Calculations on an O atom (bonded to 2 In and 2 Ga; 3.20 Å from the defect) at interstitial H (charge -1; as H on metal; nearest metals Zn at 1.7 Å, Ga at 1.8 Å, Zn at 2.2 Å, Ga at 2.9 Å and Ga at 3.1 Å) in InGaZnO4 in a low-density amorphous state at 5.53 g/cm³ with r2SCAN (remark: such values missed their lab check; a learned potential made the glass; usually not the lowest form at this charge) yield a ¹⁷O C_Q of 2.92 MHz and a quadrupolar asymmetry parameter ηQ of 0.53.